Calculated properties

When polar orthorhombic (Pca21) Hf0.5Zr0.5O2 with S on 6.25% of the anion sites (stress-free, one quasi-random Hf16Zr16O60S4 cell, single domain, axis 1 the long one and 3 along the polarization as counted from fluorite) is calculated with r2SCAN+rVV10, the clamped-ion piezoelectric constant e33 is 0.52 C/m², the internal-strain part of the piezoelectric constant e33 is -2.35 C/m² and the clamped-ion elastic constant C33 is 386 GPa. When wurtzite Al0.75Sc0.25N with Ga on 16.7% of the cation sites ((0001) film at +1% biaxial strain, one quasi-random Al28Sc12Ga8N48 cell, single domain) is calculated with r2SCAN+rVV10, the clamped-ion piezoelectric constant e33 is -0.53 C/m², the internal-strain part of the piezoelectric constant e33 is 2.84 C/m² and the clamped-ion elastic constant C33 is 377 GPa. When wurtzite Al0.75Sc0.25N alloyed with La at 4.17% of the cation sites (stress-free, one quasi-random Al34Sc12La2N48 cell, single domain) is calculated with r2SCAN+rVV10, the clamped-ion piezoelectric constant e33 is -0.55 C/m², the internal-strain part of the piezoelectric constant e33 is 2.60 C/m² and the clamped-ion elastic constant C33 is 379 GPa. We ran r2SCAN+rVV10 on wurtzite AlN with B on 8.33% of the cation sites and Gd on 8.33% of the cation sites (stress-free, one quasi-random Al40B4Gd4N48 cell, single domain) and found that its clamped-ion piezoelectric constant e33 is -0.48 C/m², its internal-strain part of the piezoelectric constant e33 is 2.18 C/m² and its clamped-ion elastic constant C33 is 453 GPa. When ZrO2:(La,Mo) in the polar Pca2₁ phase, on 6.25% and 3.12% of cation sites respectively (stress-free, one quasi-random Zr29La2MoO64 cell, single domain, axis 1 the long one and 3 along the polarization as counted from fluorite) is calculated with r2SCAN+rVV10, the clamped-ion piezoelectric constant e33 is 0.65 C/m², the internal-strain part of the piezoelectric constant e33 is -2.90 C/m² and the clamped-ion elastic constant C33 is 414 GPa. When wurtzite GaN alloyed with Y at 41.7% of the cation sites (stress-free, one quasi-random Ga28Y20N48 cell, single domain) is calculated with r2SCAN+rVV10, the clamped-ion piezoelectric constant e33 is -0.76 C/m², the internal-strain part of the piezoelectric constant e33 is 2.83 C/m² and the clamped-ion elastic constant C33 is 310 GPa. We ran r2SCAN+rVV10 on wurtzite ZnO co-doped with Li (4.17% of cation sites) and In (4.17% of cation sites) (stress-free, one quasi-random Zn44Li2In2O48 cell, single domain) and found that its clamped-ion piezoelectric constant e33 is -0.64 C/m², its internal-strain part of the piezoelectric constant e33 is 2.06 C/m² and its clamped-ion elastic constant C33 is 305 GPa. When wurtzite AlN co-doped with Ga (16.7% of cation sites) and Y (16.7% of cation sites) (stress-free, one quasi-random Al32Ga8Y8N48 cell, single domain) is calculated with r2SCAN+rVV10, the clamped-ion piezoelectric constant e33 is -0.57 C/m², the internal-strain part of the piezoelectric constant e33 is 2.23 C/m² and the clamped-ion elastic constant C33 is 405 GPa. When wurtzite AlN co-doped with Zn (16.7% of cation sites) and Zr (16.7% of cation sites) ((0001) film at -2% biaxial strain, one quasi-random Al32Zn8Zr8N48 cell, single domain) is calculated with r2SCAN+rVV10, the clamped-ion piezoelectric constant e33 is -0.74 C/m², the internal-strain part of the piezoelectric constant e33 is 2.33 C/m² and the clamped-ion elastic constant C33 is 441 GPa. When polar o-HfO2 with 6.25% of the cations replaced by Mg and 3.12% of the O sites left vacant as compensation ((001) film at 0% biaxial strain, one quasi-random Hf30Mg2O62 cell, single domain, axis 1 the long one and 3 along the polarization as counted from fluorite) is calculated with r2SCAN+rVV10, the clamped-ion piezoelectric constant e33 is 0.53 C/m², the internal-strain part of the piezoelectric constant e33 is -1.35 C/m² and the clamped-ion elastic constant C33 is 451 GPa. When polar orthorhombic (Pca21) ZrO2 with Y on 6.25% of the cation sites and Nb on 6.25% of the cation sites (stress-free, one quasi-random Zr28Y2Nb2O64 cell, single domain, axis 1 the long one and 3 along the polarization as counted from fluorite) is calculated with r2SCAN+rVV10, the clamped-ion piezoelectric constant e33 is 0.66 C/m², the internal-strain part of the piezoelectric constant e33 is -2.40 C/m² and the clamped-ion elastic constant C33 is 420 GPa. We ran r2SCAN+rVV10 on polar o-ZrO2 with 3.12% of the cations replaced by Ba and 1.56% of the O sites left vacant as compensation ((111) film at -3% biaxial strain, one quasi-random Zr31BaO63 cell, single domain, axis 1 the long one and 3 along the polarization as counted from fluorite) and found that its clamped-ion piezoelectric constant e33 is 0.59 C/m², its internal-strain part of the piezoelectric constant e33 is -3.49 C/m² and its clamped-ion elastic constant C33 is 435 GPa. We ran r2SCAN+rVV10 on wurtzite GaN alloyed with B at 4.17% of the cation sites ((0001) film at +2% biaxial strain, one quasi-random Ga46B2N48 cell, single domain) and found that its clamped-ion piezoelectric constant e33 is -0.79 C/m², its internal-strain part of the piezoelectric constant e33 is 1.78 C/m² and its clamped-ion elastic constant C33 is 447 GPa. We ran r2SCAN+rVV10 on wurtzite AlN co-doped with Be (8.33% of cation sites) and Hf (8.33% of cation sites) (stress-free, one quasi-random Al40Be4Hf4N48 cell, single domain) and found that its clamped-ion piezoelectric constant e33 is -0.47 C/m², its internal-strain part of the piezoelectric constant e33 is 2.26 C/m² and its clamped-ion elastic constant C33 is 446 GPa. When wurtzite AlN with Ca on 16.7% of the cation sites and Si on 16.7% of the cation sites ((0001) film at +2% biaxial strain, one quasi-random Al32Ca8Si8N48 cell, single domain) is calculated with r2SCAN+rVV10, the clamped-ion piezoelectric constant e33 is -0.38 C/m², the internal-strain part of the piezoelectric constant e33 is 1.86 C/m² and the clamped-ion elastic constant C33 is 403 GPa. We ran r2SCAN+rVV10 on polar orthorhombic HfO2 (S.G. 29, Pca21), 1.56% O site vacancies, uncompensated ((001) film at +2% biaxial strain, Hf32O63 cell, single domain, axis 1 the long one and 3 along the polarization as counted from fluorite) and found that its clamped-ion piezoelectric constant e33 is 0.58 C/m², its internal-strain part of the piezoelectric constant e33 is -2.71 C/m² and its clamped-ion elastic constant C33 is 427 GPa.